DFT results

crystal  space group  case  method  remark  result
InB5P6  Cm  -  DFT (LDA)  -  D(E) averaged from about 0.4 eV below to about 0.4 eV above EF 0.073 states/eV per atom
Y2InGaO6  R3  under 12 GPa  PBE0@PBE  -  computed Eg^dir 5.631 eV
Na2TaNbO6  R3  +3% biaxial strain in the (0001) plane  HSE06@PBE  -  computed band gap 4.44 eV
Ba2FeNbO6 (barium ferroniobate)  P4/mmm  -  DFT-r2SCAN  not the ground state  net spin moment 0.47 μB/atom
Ca4CSeI2  C2/m  -  DFT-PBE  doubtful  hole effective mass (harmonic mean over directions) 1.999 m0
PdPt5Al6  C2/m  -  DFT-PBEsol  -  average Pt-site bond length (8 nearest neighbors) 2.648 Å
GeBi2Sb2Te7  P3m1  -  HSE06@PBE  doubtful: the step to a band edge, which was taken from another method's bands, may not hold here  computed band gap 0.45 eV
Cd3NiO4  I4mm  at the lattice parameters of Cd3PbO4  DFT (LDA)  -  computed band gap 0.00 eV